SnAg4Mg (C2/m, #12) / r2SCAN / volume: 18.5 Å^3/atom
CrCdF6 (R-3, #148) / r2SCAN+U / n-type DOS effective mass: 8.2 mₑ / 300 K effective density of conduction-band states NC: 5.9e+20 cm⁻³ / energy distance to the next-lowest conduction band with the same spin orientation: 2.61 eV / absolute energy difference between the majority- and minority-spin conduction band edges: 1.54 eV / hole effective mass: 8.6 mₑ / hole density-of-states effective mass: 12 mₑ
Sc5Zr5As6 (Amm2) / r2SCAN / worst-axis ρ0λ: 32.1 ×10⁻¹⁶ Ω m²
PdRh4Fe5 (P4/mmm, #123) / r2SCAN / ratio of absorption cross-section to particle volume for a small sphere suspended in water at wavelengths of 400 to 700 nm: 10 μm²/μm³ / ratio of absorption cross-section to particle volume for a small sphere suspended in water at wavelengths of 700 to 1350 nm: 5.8 μm²/μm³
AlCoCuO4 (P4122, #91) / r2SCAN+U / 2p orbital population per O atom (occupied states): 5.1 / O 2p-band center vs. VBM (occupied states): -3.54 eV
In5Pt3Sc2 (Cmc21, #36) / r2SCAN / average Bader charge of Sc: 1.61 e / average Bader charge of Pt: -1.65 e / average Bader charge of In: 0.34 e
Ga4Zn3RhLa2 (P-4m2, #115) / r2SCAN / bandwidth of hyperbolic dispersion: 0.00 eV / interband ε2 averaged over 800–2500 nm: 36
CsCl-type AgLa / r2SCAN / average Bader volume per La atom: 25.0 Å3 / average Bader volume per Ag atom: 30.6 Å3
HfYBa2O6 (Fm-3m, #225) / r2SCAN / slope of ln(magnetic moment) vs. ln(volume): 0.48 / B: 129 GPa
PuPbK2Cl8 (Pmmm, #47) / HSE06 / theoretical band-gap energy: 1.33 eV
MoFe5 (F-43m) / r2SCAN / PDOS(EF) of molybdenum 4d orbitals per eV per atom of Mo: 1.37 / PDOS(EF) of iron 3d orbitals per eV per atom of Fe: 0.90
LiSiB6 (Cmce, #64) / r2SCAN / volume: 8.8 Å^3/atom
discandium carbide (Sc2C) (R-3m, #166) / r2SCAN / L* value: 66 / a* coordinate in CIELAB color space: 2 / b*: 10 / CIELAB chroma C*: 11
Sn3GaIr2Ba2 (Cm, #8) / r2SCAN / 450 nm reflectance: 38 % / 550 nm reflectance: 40 % / 633 nm reflectance: 46 % / 650 nm reflectance: 48 %
CuSO4·3H2O (Cc) / r2SCAN+U / Curie–Weiss θ: -0.39 K
lanthanum cobalt manganite (La2CoMnO6) (R-3, #148) / r2SCAN+U shifted to the HSE06 gap / theoretical absorption onset energy minus bandgap: 0.58 eV / lowest photon energy with direct absorption coefficient α_dir ≥ 10 μm⁻¹: 3.06 eV / α_direct at λ = 589 nm: 0.00 per μm / theoretical maximum power conversion efficiency of a 0.5 μm thick solar cell from direct absorption: 3.4 %